1. gas-phase dissociative ionization e⁻ + NbCl4(NEtMe) → NbCl3(NEtMe)⁺ + Cl + 2 e⁻: B2GP-PLYP-D3(BJ)//ωB97X-D3(BJ) (remark: not checked against measurements) 0 K thermochemical threshold energy 9.93 eV
2. the gas-phase dissociative electron attachment e⁻ + IrCp(vtms)(CO) → IrCp(vtms)⁻ (rearranged) + CO, vtms: vinyltrimethylsilane: B2GP-PLYP-D3(BJ)//ωB97X-D3(BJ) (remark: not checked against measurements) 0 K thermochemical threshold energy 1.57 eV
3. the gas-phase dissociative ionization e⁻ + GaH(NMe2)2 → GaH(NMe2) + NMe2⁺ (rearranged) + 2 e⁻: ωB97M-V//ωB97X-D3(BJ) (remark: not checked against measurements) 0 K thermochemical threshold energy 8.94 eV
4. electron-impact dissociative ionization of gaseous BCl₂(hmds) to neutral BCl₂ and a rearranged hmds⁺ cation, with 2 electrons leaving, hmds: bis(trimethylsilyl)amido: r²SCAN-D4//ωB97X-D3(BJ) (remark: not checked against measurements) 0 K thermochemical threshold energy 10.99 eV
5. the gas-phase dissociative ionization e⁻ + SbMe2(OSiMe3) → SbMe2⁺ + OSiMe3 + 2 e⁻: PBE0-D3(BJ)//ωB97X-D3(BJ) (remark: not checked against measurements) 0 K thermochemical threshold energy 11.08 eV
6. gas-phase dissociative electron attachment e⁻ + Ga(OH)(Me-amd)2 → Ga(OH)(Me-amd) + Me-amd⁻, Me-amd: N,N'-dimethylacetamidinato: r²SCAN-D4//ωB97X-D3(BJ) (remark: not checked against measurements) 0 K thermochemical threshold energy 1.89 eV
7. gas-phase dissociative ionization e⁻ + GaMe2(iPr-amd) → GaMe2⁺ + iPr-amd + 2 e⁻, iPr-amd: N,N'-diisopropylacetamidinato: ωB97M-V//ωB97X-D3(BJ) (remark: not checked against measurements) 0 K thermochemical threshold energy 10.16 eV
8. gas-phase dissociative electron attachment e⁻ + MoCl4(thf)2 → MoCl4(thf)⁻ + THF, thf: tetrahydrofuran: ωB97M-V//ωB97X-D3(BJ) (remark: not checked against measurements) 0 K thermochemical threshold energy -1.95 eV
9. gas-phase dissociative electron attachment e⁻ + V(NtBu)Br3 → VBr3 + NtBu⁻: B2GP-PLYP-D3(BJ)//ωB97X-D3(BJ) (remark: not checked against measurements; the double hybrid and the other functionals disagree; an electronic state is unsure) 0 K thermochemical threshold energy 5.28 eV
10. gas-phase DEA pathway of Mn(CO)₄ with Mn(CO)₃⁻ as the ionic fragment and CO as the neutral fragment: CCSD(T)//ωB97X-D3(BJ) (remark: not checked against measurements; some of this molecule's thresholds have a large triples correction; a ground state's spin is unsure) 0 K thermochemical threshold energy 0.14 eV
11. gas-phase dissociative ionization e⁻ + CrCp(NH2) → CrCp⁺ + NH2 + 2 e⁻: r²SCAN-D4//ωB97X-D3(BJ) (remark: not checked against measurements) 0 K thermochemical threshold energy 10.01 eV
12. THF⁺ + WCl₅ + 2 e⁻ channel of gas-phase electron-impact ionization of WCl₅(thf), thf: tetrahydrofuran: r²SCAN-D4//ωB97X-D3(BJ) (remark: not checked against measurements) 0 K thermochemical threshold energy 9.97 eV
13. gas-phase dipolar dissociation e⁻ + SnF₄(AsH₃) → SnF₄⁻ + AsH₃⁺ + e⁻: CCSD(T)//ωB97X-D3(BJ) (remark: not checked against measurements) 0 K thermochemical threshold energy 7.75 eV
14. gas-phase dissociative ionization e⁻ + PtCpMe3 → PtMe3 + Cp⁺ + 2 e⁻: r²SCAN-D4//ωB97X-D3(BJ) (remark: not checked against measurements) 0 K thermochemical threshold energy 11.20 eV
15. gas-phase dissociative electron attachment e⁻ + PtCl2(tmeda) → PtCl(tmeda) + Cl⁻, tmeda: tetramethylethylenediamine: r²SCAN-D4//ωB97X-D3(BJ) (remark: not checked against measurements) 0 K thermochemical threshold energy 0.51 eV
16. the gas-phase dissociative electron attachment e⁻ + WF5(NiPr2) → WF5 + NiPr2⁻: ωB97M-V//ωB97X-D3(BJ) (remark: not checked against measurements) 0 K thermochemical threshold energy 2.17 eV
17. gas-phase dissociative electron attachment e⁻ + ScCl2(NHtBu) → ScCl(NHtBu)⁻ (rearranged) + Cl: CCSD(T)//ωB97X-D3(BJ) (remark: not checked against measurements; spin-contaminated) 0 K thermochemical threshold energy 4.25 eV
18. the gas-phase dissociative ionization e⁻ + TeMe(OSiMe3) → TeMe⁺ + OSiMe3 + 2 e⁻: ωB97M-V//ωB97X-D3(BJ) (remark: not checked against measurements) 0 K thermochemical threshold energy 11.09 eV
19. gas-phase ion-pair formation e⁻ + TiCl3(hfac) → TiCl3⁺ + hfac⁻ + e⁻, hfac: hexafluoroacetylacetonato: PBE0-D3(BJ)//ωB97X-D3(BJ) (remark: not checked against measurements) 0 K thermochemical threshold energy 8.68 eV
20. gas-phase dissociative electron attachment e⁻ + BH(iPr)2 → BH(iPr)⁻ + iPr: CCSD(T)//ωB97X-D3(BJ) (remark: not checked against measurements; a ground state's spin is unsure) 0 K thermochemical threshold energy 3.91 eV
21. gas-phase dissociative ionization e⁻ + SeH(OSiMe3) → Se(OSiMe3)⁺ + H + 2 e⁻: B2GP-PLYP-D3(BJ)//ωB97X-D3(BJ) (remark: not checked against measurements) 0 K thermochemical threshold energy 10.85 eV
22. the gas-phase dissociative ionization e⁻ + NiH(dmamp) → NiH⁺ + dmamp + 2 e⁻, dmamp: 1-dimethylamino-2-methyl-2-propoxo: PBE0-D3(BJ)//ωB97X-D3(BJ) (remark: not checked against measurements) 0 K thermochemical threshold energy 12.03 eV
23. gas-phase dissociative ionization e⁻ + Pt(CO)3(CNMe) → Pt(CO)3 + CNMe⁺ + 2 e⁻, CNMe: methyl isocyanide: r²SCAN-D4//ωB97X-D3(BJ) (remark: not checked against measurements) 0 K thermochemical threshold energy 12.07 eV
24. dipolar dissociation (DD) channel e⁻ + Pt(O₂CH)₂ → [O₂CH]⁻ + [Pt(O₂CH)]⁺ + e⁻ (gas phase): CCSD(T)//ωB97X-D3(BJ) (remark: not checked against measurements) 0 K thermochemical threshold energy 9.81 eV
25. gas-phase dissociative ionization e⁻ + CoCp(NCMe) → CoCp + MeCN⁺ + 2 e⁻, NCMe: acetonitrile: PBE0-D3(BJ)//ωB97X-D3(BJ) (remark: not checked against measurements; a ground state's spin is unsure) 0 K thermochemical threshold energy 13.35 eV
26. the gas-phase dissociative ionization e⁻ + NbF5(PMe3) → NbF4(PMe3)⁺ + F + 2 e⁻: B2GP-PLYP-D3(BJ)//ωB97X-D3(BJ) (remark: not checked against measurements) 0 K thermochemical threshold energy 11.98 eV
27. gas-phase ion-pair formation e⁻ + Cr(CO)4(SMe2) → Cr(CO)3(SMe2)⁻ + CO⁺ + e⁻: ωB97M-V//ωB97X-D3(BJ) (remark: not checked against measurements; the double hybrid and the other functionals disagree) 0 K thermochemical threshold energy 14.96 eV
28. gas-phase dissociative ionization e⁻ + Se(SMe)2 → Se(SMe) + SMe⁺ (rearranged) + 2 e⁻: CCSD(T)//ωB97X-D3(BJ) (remark: not checked against measurements) 0 K thermochemical threshold energy 9.99 eV
29. the gas-phase ion-pair formation e⁻ + Mo(CO)(NH3) → Mo(NH3)⁻ (as loosely held pieces) + CO⁺ + e⁻: ωB97M-V//ωB97X-D3(BJ) (remark: not checked against measurements) 0 K thermochemical threshold energy 14.79 eV
30. the gas-phase dissociative ionization e⁻ + WCl5(OtBu) → WCl4(OtBu) + Cl⁺ + 2 e⁻: B2GP-PLYP-D3(BJ)//ωB97X-D3(BJ) (remark: not checked against measurements) 0 K thermochemical threshold energy 15.39 eV
31. gas-phase process YCl₃·py + e⁻ → YCl₃⁻ + py⁺ + e⁻, py: pyridine: ωB97M-V//ωB97X-D3(BJ) (remark: not checked against measurements) 0 K thermochemical threshold energy 9.30 eV
32. gas-phase dissociative ionization e⁻ + CrCpF → CrCp⁺ + F + 2 e⁻: PBE0-D3(BJ)//ωB97X-D3(BJ) (remark: not checked against measurements) 0 K thermochemical threshold energy 11.82 eV